First-principles data

| formula | symmetry | system | functional | remark | result |
|---|---|---|---|---|---|
| tetragonal MgZnZr | P4/nmm, No. 129 | +1.2% biaxial strain in the (001) plane | PET-MAD-S 1.6 (machine-learned potential) | doubtful: it relaxed to a cell whose proportions differ from the given one's by over 8%; without LO-TO splitting | ω$_{max}$(Γ) 254 1/cm |
| tetragonal Ga$_2$Pd$_3$ | I4/mmm, No. 139 | - | SCAN+rVV10 | - | average volume per atom 14.3 Å³ per atom |
| rhombohedral AgCl$_6$NaSn$_2$ | R3, No. 146 | - | DFT-PBEsol | - | bulk elastic modulus 18 GPa |
| tetragonal ScZr$_4$ | I4/m, No. 87 | - | DFT-r2SCAN | - | bulk resistivity × MFP, c direction 8.707 10⁻¹⁶ Ω m² |
| monoclinic Ag$_2$In$_3$LiO$_6$ | C2/m, No. 12 | - | MACE-MPA-0 (machine-learned potential) | - | average volume per atom 15.2 Å³ per atom |
| tetragonal SiTaZn$_2$ | P4/mmm, No. 123 | - | DFT-PBEsol | - | Debye temperature derived from elastic moduli 345.4 K |
| Sr4S3O | C2/m | - | DFT-HSE06 | - | computed band gap 3.17 eV |
| V3GaO6 | R3 | - | HISS | - | largest local magnetic moment (spin contribution) 1.682 μ_B |
| tetragonal GeS$_4$Sb$_4$Si$_3$ | I$\bar{4}$2m, No. 121 | - | SCAN | - | DOS within ~0.4 eV of E$_F$ 0.439 states/eV per atom |
| cubic AlLi$_2$Pt | F$\bar{4}$3m, No. 216 | - | r2SCAN+SOC | - | DOS within ~0.2 eV of E$_F$ 0.315 states/eV per atom; mean Fermi velocity ⟨v$_F$⟩ 8.856 10⁵ m/s |
| Ba2MgInZn2Ga4 | C222 | - | PBEsol+D3(BJ) | - | ΔE$_f$ -0.40 eV per atom |
| 1T-ZrTe2 | P-3m1 | +4.5% uniaxial strain along [1-100], other dimensions held | rVV10 | - | DOS within ~0.2 eV of E$_F$ 0.289 states/eV per atom; mean Fermi velocity ⟨v$_F$⟩ 3.554 10⁵ m/s; strain energy per atom 12.80 meV/atom; uniaxial tensile stress (negative in compression) 2.851 GPa |